Calculated properties

Bi_3 on single-layer MoSe2 (lowest-energy flat-lying configuration) was studied in r2SCAN+rVV10, where its r_min(Bi-Bi) within the cluster equals 2.87 Å, its shortest distance to a surface Se atom equals 3.45 Å, its overall charge state of the cluster from Bader charge analysis equals 0.22 e, its total Hirshfeld spin moment of the cluster equals 0.8 μB and its metal–support adhesion energy of the whole cluster, with the free cluster held in its adsorbed shape (positive if bound) equals 0.76 eV.
Within r2SCAN+rVV10, a 6-atom Bi cluster on the hydroxylated α-Al2O3(0001) surface (bridging OH density 15.3 nm⁻²) (lowest-energy flat-lying configuration) (remark: the flat form isn't level) is found to have a r_min(Bi-Bi) within the cluster of 2.84 Å, a shortest distance to a surface O atom of 2.92 Å, an overall charge state of the cluster from Bader charge analysis of 0.12 e, a total Hirshfeld spin moment of the cluster of 0.0 μB and a metal–support adhesion energy of the whole cluster, with the free cluster held in its adsorbed shape (positive if bound) of 1.33 eV.